Computed values

Within r²SCAN+rVV10, C16H12F3NO2 (space group P-1) is found to have a per-atom electron population of the occupied N(2p) states of 1.8, a mean energy of the filled nitrogen 2p states measured from the valence band edge of -8.55 eV, a per-atom electron population of the occupied F(2p) states of 5.1 and a mean energy of the filled fluorine 2p states measured from the valence band edge of -6.42 eV.
Within HSE06, GdMgB5O10 (space group P21/c, no. 14) is found to have a calculated bandgap energy of 7.79 eV.